First-principles data

Calculations on Mg2WO5 (Cmcm) with HSEsol yield a total magnetic moment per atom of 0.00 Bohr magnetons per atom.
Calculations on Li8InGa7Te16 (P1) with r²SCAN+rVV10 with the gap of HSE06, with independent particles yield a thin-film extinction coefficient (k) at λ = 248 nm of 1.53 and a film refractive index at 248 nm of 2.90.
Calculations on triclinic GdB3O6 (P-1, #2) with DFT (r2SCAN) yield a B_0 of 59 GPa.
With r²SCAN, of the electrons alone, at long wavelengths, we obtain for rhombohedral BeZr6Cl12 (R-3, #148) a refractive index of 2.251 and a birefringence Δn of 0.149.
With the Boltzmann equation for a metal (r²SCAN, scaled by Ziman's formula, with PBEsol's spin-orbit correction), we obtain for hexagonal CsHf3Bi4As (P6/mmm, #191) (spin-orbit: if heavy) a phonon contribution to the resistivity at 77 K from Ziman's formula with the r2SCAN functional and any spin-orbit coupling (SOC) correction of 12.56 μΩ·cm.
With HSEsol, we obtain for tetragonal MgBeS2 (I-42d, #122) an average volume per atom of 17.8 Å³/atom.
Calculations on orthorhombic MgZn2O3 (Cmc2_1, #36) with DFT (r2SCAN) yield a κ_L along a at 300 K (BTE, r2SCAN) of 23.91 W/(m·K), a r2SCAN lattice thermal conductivity κ_L in the b direction at 300 K from the phonon Boltzmann equation of 25.19 W/(m·K), a lattice thermal conductivity κ_L in the c direction at 300 K from the phonon BTE with the r2SCAN functional of 29.87 W/(m·K), a phonon mean-free-path at a normalised accumulated thermal conductivity of 0.5 at 300 K (Peierls–Boltzmann equation, r²SCAN) of 132.8 nm, a κ_L (avg., isotopically pure, 300 K, r2SCAN-BTE) of 27.98 W/(m·K) and a 4ph scattering rate Γ_4ph normalised by the total rate for heat-carrying modes at 300 K (BTE with r2SCAN force constants) of 6.5 %.
Calculations on hexagonal ScPt2Be3 (P6/mmm, #191) with a calculation of the electrons' pair interaction (RPA screening on LDA's bands) yield a Fermi-surface-averaged screened Coulomb interaction μ of 0.26.